First-principles data

WC run on SrNi2As2 [P-3m1] finished: mean density of states in a window of roughly ±0.2 eV centred on EF = 0.618 states/eV per atom
LDA run on SrCaGe2TeS3 [Pm] finished: me* = 0.62 m₀
r²SCAN run on TaAsP [P-1] finished: V/N = 17.1 A^3/atom
TASK run on DyMn2O6 [P-31m] finished: highest spin moment of any atom = 5.049 μ_B
r²SCAN run on SrHgSi [P63/mmc] finished: V/N = 26.2 A^3/atom
vdW-DF-cx run on AgCu2AuSn2 [I4mm] finished: mean density of states in a window of roughly ±0.2 eV centred on EF = 0.301 states/eV per atom
GGA-PBEsol run on Mo2RuNi [P4/mmm] finished: lowest q = 0 optical phonon frequency ν_opt (minus sign if imaginary) = 144.2 1/cm, basal-plane ρe-ph at 300 K = 13.29 uOhm cm, c-axis electron-phonon resistivity at 300 K = 12.11 uOhm cm, λe-ph = 0.558, mean free path of electrons at 300 K = 7.016 nm
PET-OMat-S (machine-learned potential) run on PtCuSbS2 [Cmc21] finished: formation energy = -0.37 eV atom⁻¹
r²SCAN run on Pb2SrS3 [P-3m1] finished: D_calc = 6.109 g/cm^3, ⟨dNN⟩ = 2.998 Å, unit-cell parameter a = 4.247 Å, c-axis lattice parameter = 10.41 Å, mean distance between the lead site and the 6 closest atoms = 3.006 Å
optPBE-vdW run on Cu3Al3SiSe8 [P-4] (remark: doubtful) finished: mh* (harmonic average over directions) = 0.590 m₀
r²SCAN run on NaTaN2 [I-42d] finished: V/N = 15.6 A^3/atom
GGA-PBEsol run on Al3PAsSb [Cm] finished: formation energy = -0.34 eV atom⁻¹
LDA run on Mg2YLu2In [P3m1] finished: V/N = 23.9 A^3/atom
TM run on RbCsAgAu3P2 [Cm] finished: formation energy = -0.18 eV atom⁻¹
r²SCAN run on Be3HgTe4 [P-43m], +3% equibiaxial strain in (110), other strain components zero (remark: doubtful) finished: average high-frequency dielectric constant = 8.143, n∞ (orientational average) = 2.854
PBEsol+DMFT run on Mn2CoGa [F-43m], biaxial ε∥ = +2.4%, (001) plane finished: largest long-lived d-shell local moment in the paramagnetic state = 3.277 μ_B, largest unscreened (instantaneous) d-shell local moment = 3.501 μ_B
HSE run on BaPd2Sn2 [P-1] (remark: doubtful) finished: theoretical VBM–CBM gap = 0.00 eV
GGA-PBEsol run on ilmenite NiTiO3 [R-3], uniaxial strain ∥ [0001]: -0.5% (remark: not the ground state) finished: lowest q = 0 optical phonon frequency ν_opt (minus sign if imaginary) = 195.7 1/cm
mTASK run on Nb2TiSnS8 [P-1], uniaxial strain ∥ [001]: +3% finished: mean density of states in a window of roughly ±0.4 eV centred on EF = 0.377 states/eV per atom
r²SCAN run on Cd6S5Se [C2/m] (remark: without LO-TO splitting) finished: highest-frequency Γ mode without LO–TO splitting = 268 1/cm
PET-MAD-S 1.6 (machine-learned potential) run on AgMg2Ga [R3m] finished: polycrystalline shear modulus in the Voigt-Reuss-Hill approximation = 22.50 GPa, E_Hill = 59.42 GPa, elastic constant C11 = 77.17 GPa, elastic constant C12 = 46.75 GPa, elastic constant C13 = 33.40 GPa, elastic constant C33 = 118.8 GPa
PET-MAD-S 1.6 (machine-learned potential) run on Sc6As2PS3 [C2/m] finished: bulk modulus B0 = 86 GPa
PET-MAD-S 1.6 (machine-learned potential) run on KNa2As [R3m] finished: V/N = 32.3 A^3/atom
PET-OMat-S (machine-learned potential) run on Al5P4Sb [R3m] finished: lowest q = 0 optical phonon frequency ν_opt (minus sign if imaginary) = 54.55 1/cm, mean κ_lat (T = 300 K) = 25.23 W/m-K, lattice thermal conductivity perpendicular to the c axis at 300 K = 33.40 W/m-K, orientation-averaged phonon thermal conductivity at 300 K for isotopically pure material = 25.37 W/m-K